Simulation summary

## one Sr atom on free-standing pristine monolayer 1T-PtSe2
r²SCAN+rVV10 results
remark: not checked against measurements; may not be converged
barrier to pass through the sheet from where it lands: 3.01 eV

## Al(N(CH3)2)(CH3)2 adsorbed on Mo(321)
RPBE//rev-vdW-DF2 results
remark: the same calculation in rev-vdW-DF2 missed its lab check on binding energies; some starts fell apart, so it may be short-lived
harmonic free energy of adsorption at 10 Pa (200 °C): -0.01 eV
harmonic free energy of adsorption at 10 Pa (300 °C): 0.29 eV
harmonic free energy of adsorption at 10 Pa (400 °C): 0.60 eV